Task: estimate the r2SCAN+rVV10 result for the (011) surface of Rb3NbTe2Se2 (Fmm2).
Answer: surface energy per unit area 0.31 J/m^2